Simulation summary

## clean Si(111)-2×2 with adatoms, reaction Al(CH3)3(g) → Al(CH3)2* + CH3* (dissociative adsorption; Al(CH3)2 goes to the Si rest atom and CH3 to the Si adatom) at an adatom and the nearest rest atom (bare Si and bare Si), 1.54 nm² cell
r2SCAN+rVV10 results
transition-state interatomic distance of the Al–Si bond made in the reaction: 2.59 angstrom
transition-state interatomic distance of the C–Si bond made in the reaction: 2.48 angstrom
TS bond length of the Al–C bond that is cleaved: 2.14 angstrom
lower bound on the size of the imaginary frequency along the reaction coordinate at the TS: 325 cm-1